DFT results

Na2Pb2O3 (space group R32)
functional: r2SCAN, of the electrons alone, at long wavelengths
refractive index: 2.179
birefringence Δn: 0.099